Computed values

DFT-PBEsol predicts that RbAg3Br4 (rubidium silver bromide) in Pm-3m (remark: doubtful: the cell and its end members may not have kept one structure) has a mixing energy relative to RbBr and AgBr in the Fm-3m structure of 148.6 meV per atom.